First-principles data

* Ti₂NbHfC₄ (space group P2/m, monoclinic): optB88-vdW (remark: doubtful: it includes the strain energy of another functional's geometry) formation energy -0.97 eV/atom